{"compound": "DyAsSe", "space_group": "Pnma", "method": "r2SCAN meta-GGA", "solar absorptivity of the opaque material [%]": 56, "visible light transmission (VLT) through a 10 nm film [%]": 35, "spectral width of the hyperbolic regime [eV]": 0.00, "absorptive part ε2 of the interband dielectric function averaged from 800 to 2500 nm": 18}
{"compound": "LaNi4Ge2", "space_group": "R-3m", "method": "r2SCAN meta-GGA", "average QTAIM charge of La [e]": 1.46, "average QTAIM charge of Ni [e]": -0.16, "average QTAIM charge of Ge [e]": -0.42}